First-principles data

When CH3CH2CH2CH3 adsorbed on Ir(211) is calculated with detailed balance with unit sticking on optB88-vdW//rev-vdW-DF2 (remark: the same calculation in rev-vdW-DF2 missed its lab check on binding energies), the log10 of the desorption rate constant in s⁻¹ (200 °C) is 7.5, the log10 of the desorption rate constant in s⁻¹ (300 °C) is 8.9 and the log10 of the desorption rate constant in s⁻¹ (400 °C) is 9.8.
When the SiH2Cl2–NiSi(010) adsorption system (nickel/silicon surface termination, Miller indices in the b < a < c setting) is calculated with detailed balance with unit sticking on r2SCAN+rVV10//rev-vdW-DF2 (remark: the same calculation in rev-vdW-DF2 missed its lab check on binding energies), the log10 of the desorption rate constant in s⁻¹ (200 °C) is 5.1, the log10 of the desorption rate constant in s⁻¹ (300 °C) is 7.1 and the log10 of the desorption rate constant in s⁻¹ (400 °C) is 8.5.
We ran detailed balance with unit sticking on r2SCAN+rVV10//rev-vdW-DF2 on H2 on Rh(211) (remark: the same calculation in rev-vdW-DF2 missed its lab check on binding energies; the slab's lower magnetic state isn't used) and found that its log10 of the desorption rate constant in s⁻¹ (200 °C) is 6.5, its log10 of the desorption rate constant in s⁻¹ (300 °C) is 7.8 and its log10 of the desorption rate constant in s⁻¹ (400 °C) is 8.7.
We ran detailed balance with unit sticking on rev-vdW-DF2 on adsorbed SiCl2I2 on Co/Si-terminated CoSi(100) (remark: this method missed its lab check on binding energies; an adsorbed state has a lower form, perhaps behind a barrier) and found that its log10 of the desorption rate constant in s⁻¹ (200 °C) is 2.6, its log10 of the desorption rate constant in s⁻¹ (300 °C) is 5.1 and its log10 of the desorption rate constant in s⁻¹ (400 °C) is 6.8.
When Cu(hfac)2 adsorbed on Al-terminated θ-CuAl2(001) (hfac: hexafluoroacetylacetonate) is calculated with detailed balance with unit sticking on optB88-vdW//rev-vdW-DF2 (remark: the same calculation in rev-vdW-DF2 missed its lab check on binding energies), the log10 of the desorption rate constant in s⁻¹ (200 °C) is -50.4, the log10 of the desorption rate constant in s⁻¹ (300 °C) is -38.2 and the log10 of the desorption rate constant in s⁻¹ (400 °C) is -29.6.
We ran detailed balance with unit sticking on RPBE//rev-vdW-DF2 on MoO2Cl2 on the Mo/Si-terminated (110) surface of tetragonal MoSi2 (remark: the same calculation in rev-vdW-DF2 missed its lab check on binding energies) and found that its log10 of the desorption rate constant in s⁻¹ (200 °C) is -1.2, its log10 of the desorption rate constant in s⁻¹ (300 °C) is 2.2 and its log10 of the desorption rate constant in s⁻¹ (400 °C) is 4.6.
When WOCl3/t-WSi2(112) (Si-terminated) is calculated with detailed balance with unit sticking on optB88-vdW//rev-vdW-DF2 (remark: the same calculation in rev-vdW-DF2 missed its lab check on binding energies; the surface itself rearranges; some starts fell apart, so it may be short-lived), the log10 of the desorption rate constant in s⁻¹ (200 °C) is -11.9, the log10 of the desorption rate constant in s⁻¹ (300 °C) is -6.5 and the log10 of the desorption rate constant in s⁻¹ (400 °C) is -2.7.
We ran detailed balance with unit sticking on rev-vdW-DF2 on AlH2(EtCp) adsorbed on Al/Ni-terminated NiAl(110) (remark: this method missed its lab check on binding energies; some starts fell apart, so it may be short-lived) and found that its log10 of the desorption rate constant in s⁻¹ (200 °C) is -6.0, its log10 of the desorption rate constant in s⁻¹ (300 °C) is -1.9 and its log10 of the desorption rate constant in s⁻¹ (400 °C) is 0.9.
When SiF3I/NbSi2(10-12) (Si-terminated) is calculated with detailed balance with unit sticking on r2SCAN+rVV10//rev-vdW-DF2 (remark: the same calculation in rev-vdW-DF2 missed its lab check on binding energies), the log10 of the desorption rate constant in s⁻¹ (200 °C) is 12.8, the log10 of the desorption rate constant in s⁻¹ (300 °C) is 13.3 and the log10 of the desorption rate constant in s⁻¹ (400 °C) is 13.6.
We ran detailed balance with unit sticking on r2SCAN+rVV10//rev-vdW-DF2 on CH2NH adsorbed on the (131) surface of C54-phase TiSi2 with mixed Si/Ti termination (lattice parameters a < b < c) (remark: the same calculation in rev-vdW-DF2 missed its lab check on binding energies) and found that its log10 of the desorption rate constant in s⁻¹ (200 °C) is -7.1, its log10 of the desorption rate constant in s⁻¹ (300 °C) is -2.8 and its log10 of the desorption rate constant in s⁻¹ (400 °C) is 0.3.
We ran detailed balance with unit sticking on r2SCAN+rVV10//rev-vdW-DF2 on AlCl adsorbed on Al/Co-terminated CoAl(110) (remark: the same calculation in rev-vdW-DF2 missed its lab check on binding energies; the slab's lower magnetic state isn't used) and found that its log10 of the desorption rate constant in s⁻¹ (200 °C) is -21.0, its log10 of the desorption rate constant in s⁻¹ (300 °C) is -14.6 and its log10 of the desorption rate constant in s⁻¹ (400 °C) is -10.2.
When CH4 adsorbed on Si-terminated TiSi(210) (axes b < c < a) is calculated with detailed balance with unit sticking on optB88-vdW//rev-vdW-DF2 (remark: the same calculation in rev-vdW-DF2 missed its lab check on binding energies), the log10 of the desorption rate constant in s⁻¹ (200 °C) is 11.7, the log10 of the desorption rate constant in s⁻¹ (300 °C) is 12.1 and the log10 of the desorption rate constant in s⁻¹ (400 °C) is 12.3.
We ran detailed balance with unit sticking on optB88-vdW//rev-vdW-DF2 on SiO adsorbed on Si-terminated PtSi(011) (axes b < a < c) (remark: the same calculation in rev-vdW-DF2 missed its lab check on binding energies) and found that its log10 of the desorption rate constant in s⁻¹ (200 °C) is -9.9, its log10 of the desorption rate constant in s⁻¹ (300 °C) is -5.3 and its log10 of the desorption rate constant in s⁻¹ (400 °C) is -2.1.
We ran detailed balance with unit sticking on rev-vdW-DF2 on NO adsorbed on Ru/Si-terminated CsCl-type RuSi(110) (remark: this method missed its lab check on binding energies) and found that its log10 of the desorption rate constant in s⁻¹ (200 °C) is -4.7, its log10 of the desorption rate constant in s⁻¹ (300 °C) is -1.1 and its log10 of the desorption rate constant in s⁻¹ (400 °C) is 1.4.
We ran detailed balance with unit sticking on optB88-vdW//rev-vdW-DF2 on Rh(acac)3 adsorbed on Al/Rh-terminated RhAl(110) (acac: acetylacetonate) (remark: the same calculation in rev-vdW-DF2 missed its lab check on binding energies) and found that its log10 of the desorption rate constant in s⁻¹ (200 °C) is 7.6, its log10 of the desorption rate constant in s⁻¹ (300 °C) is 10.0 and its log10 of the desorption rate constant in s⁻¹ (400 °C) is 11.6.
We ran detailed balance with unit sticking on RPBE//rev-vdW-DF2 on RuF5 on Ru(0001) (remark: the same calculation in rev-vdW-DF2 missed its lab check on binding energies) and found that its log10 of the desorption rate constant in s⁻¹ (200 °C) is -11.1, its log10 of the desorption rate constant in s⁻¹ (300 °C) is -6.0 and its log10 of the desorption rate constant in s⁻¹ (400 °C) is -2.5.
When CHCCHO adsorbed on Cu(111) is calculated with detailed balance with unit sticking on rev-vdW-DF2 (remark: this method missed its lab check on binding energies), the log10 of the desorption rate constant in s⁻¹ (200 °C) is -0.1, the log10 of the desorption rate constant in s⁻¹ (300 °C) is 3.1 and the log10 of the desorption rate constant in s⁻¹ (400 °C) is 5.3.
We ran detailed balance with unit sticking on RPBE//rev-vdW-DF2 on SiH3OH on W(110) (remark: the same calculation in rev-vdW-DF2 missed its lab check on binding energies; some starts fell apart, so it may be short-lived) and found that its log10 of the desorption rate constant in s⁻¹ (200 °C) is -6.0, its log10 of the desorption rate constant in s⁻¹ (300 °C) is -1.9 and its log10 of the desorption rate constant in s⁻¹ (400 °C) is 0.9.
When Mo(CH2CHCH2)4 on Mo(110) is calculated with detailed balance with unit sticking on RPBE//rev-vdW-DF2 (remark: the same calculation in rev-vdW-DF2 missed its lab check on binding energies), the log10 of the desorption rate constant in s⁻¹ (200 °C) is 10.7, the log10 of the desorption rate constant in s⁻¹ (300 °C) is 11.8 and the log10 of the desorption rate constant in s⁻¹ (400 °C) is 12.5.
When Si(CH3)3(OCH(CH2N(CH3)2)(CH3)) adsorbed on Ni(111) is calculated with detailed balance with unit sticking on rev-vdW-DF2 (remark: this method missed its lab check on binding energies), the log10 of the desorption rate constant in s⁻¹ (200 °C) is 4.3, the log10 of the desorption rate constant in s⁻¹ (300 °C) is 6.9 and the log10 of the desorption rate constant in s⁻¹ (400 °C) is 8.6.
When RuO4/RuAl(100) (Al-terminated) is calculated with detailed balance with unit sticking on RPBE//rev-vdW-DF2 (remark: the same calculation in rev-vdW-DF2 missed its lab check on binding energies; the surface itself rearranges), the log10 of the desorption rate constant in s⁻¹ (200 °C) is -47.7, the log10 of the desorption rate constant in s⁻¹ (300 °C) is -36.2 and the log10 of the desorption rate constant in s⁻¹ (400 °C) is -28.2.
When NH3 on Ni-terminated δ-Ni2Si(100), indexed with b < a < c is calculated with detailed balance with unit sticking on r2SCAN+rVV10//rev-vdW-DF2 (remark: the same calculation in rev-vdW-DF2 missed its lab check on binding energies), the log10 of the desorption rate constant in s⁻¹ (200 °C) is 1.6, the log10 of the desorption rate constant in s⁻¹ (300 °C) is 3.9 and the log10 of the desorption rate constant in s⁻¹ (400 °C) is 5.5.
We ran detailed balance with unit sticking on RPBE//rev-vdW-DF2 on N2 adsorbed on Mo/N-terminated β-Mo2N(001) (remark: the same calculation in rev-vdW-DF2 missed its lab check on binding energies) and found that its log10 of the desorption rate constant in s⁻¹ (200 °C) is 11.4, its log10 of the desorption rate constant in s⁻¹ (300 °C) is 12.3 and its log10 of the desorption rate constant in s⁻¹ (400 °C) is 12.9.
We ran detailed balance with unit sticking on RPBE//rev-vdW-DF2 on CHCNH2 on Co(0001) (remark: the same calculation in rev-vdW-DF2 missed its lab check on binding energies) and found that its log10 of the desorption rate constant in s⁻¹ (200 °C) is -4.3, its log10 of the desorption rate constant in s⁻¹ (300 °C) is -0.5 and its log10 of the desorption rate constant in s⁻¹ (400 °C) is 2.2.
When C2H2 adsorbed on Pt(111) is calculated with detailed balance with unit sticking on optB88-vdW//rev-vdW-DF2 (remark: the same calculation in rev-vdW-DF2 missed its lab check on binding energies), the log10 of the desorption rate constant in s⁻¹ (200 °C) is -9.2, the log10 of the desorption rate constant in s⁻¹ (300 °C) is -4.6 and the log10 of the desorption rate constant in s⁻¹ (400 °C) is -1.4.
When RhF5 adsorbate on Si-terminated RhSi(011) with the MnP structure (lattice axes b < a < c) is calculated with detailed balance with unit sticking on rev-vdW-DF2 (remark: this method missed its lab check on binding energies), the log10 of the desorption rate constant in s⁻¹ (200 °C) is -53.0, the log10 of the desorption rate constant in s⁻¹ (300 °C) is -40.6 and the log10 of the desorption rate constant in s⁻¹ (400 °C) is -32.0.
We ran detailed balance with unit sticking on rev-vdW-DF2 on NiCl2/NiSi2(111) (Si-terminated) (remark: this method missed its lab check on binding energies) and found that its log10 of the desorption rate constant in s⁻¹ (200 °C) is -16.7, its log10 of the desorption rate constant in s⁻¹ (300 °C) is -11.0 and its log10 of the desorption rate constant in s⁻¹ (400 °C) is -7.0.
We ran detailed balance with unit sticking on optB88-vdW//rev-vdW-DF2 on adsorbed CH2NH on N/Ti-terminated TiN(100) (remark: the same calculation in rev-vdW-DF2 missed its lab check on binding energies) and found that its log10 of the desorption rate constant in s⁻¹ (200 °C) is 5.4, its log10 of the desorption rate constant in s⁻¹ (300 °C) is 7.3 and its log10 of the desorption rate constant in s⁻¹ (400 °C) is 8.5.
We ran detailed balance with unit sticking on optB88-vdW//rev-vdW-DF2 on CH2CNH/CoSi2(111) (Si-terminated) (remark: the same calculation in rev-vdW-DF2 missed its lab check on binding energies) and found that its log10 of the desorption rate constant in s⁻¹ (200 °C) is -3.0, its log10 of the desorption rate constant in s⁻¹ (300 °C) is 0.8 and its log10 of the desorption rate constant in s⁻¹ (400 °C) is 3.4.
We ran detailed balance with unit sticking on optB88-vdW//rev-vdW-DF2 on adsorbed AlF3 on Al/Ir-terminated IrAl(110) (remark: the same calculation in rev-vdW-DF2 missed its lab check on binding energies) and found that its log10 of the desorption rate constant in s⁻¹ (200 °C) is -6.6, its log10 of the desorption rate constant in s⁻¹ (300 °C) is -2.5 and its log10 of the desorption rate constant in s⁻¹ (400 °C) is 0.3.
When AlH(CH3)2 adsorbed on the Al-terminated (110) surface of γ-TiAl is calculated with detailed balance with unit sticking on RPBE//rev-vdW-DF2 (remark: the same calculation in rev-vdW-DF2 missed its lab check on binding energies), the log10 of the desorption rate constant in s⁻¹ (200 °C) is 9.4, the log10 of the desorption rate constant in s⁻¹ (300 °C) is 10.9 and the log10 of the desorption rate constant in s⁻¹ (400 °C) is 11.9.
When HCHO adsorbed on Al-terminated Al3Ti(110) is calculated with detailed balance with unit sticking on RPBE//rev-vdW-DF2 (remark: the same calculation in rev-vdW-DF2 missed its lab check on binding energies), the log10 of the desorption rate constant in s⁻¹ (200 °C) is 9.5, the log10 of the desorption rate constant in s⁻¹ (300 °C) is 10.8 and the log10 of the desorption rate constant in s⁻¹ (400 °C) is 11.7.